Simulation summary

Q: What does TASK give for a Si dangling bond (backed by three Si, a model of the Pb1 centre) near the interface of SiO2 on Si(001) (model 4) (0.8 Å into the Si from interface 2) (remark: one site in one model; shallow levels aren't counted)?
A: The thermodynamically stable charge state with the Fermi level at the Si valence band maximum is 0.00 e and the equilibrium defect charge for the Fermi level at E_C of Si is -1 e.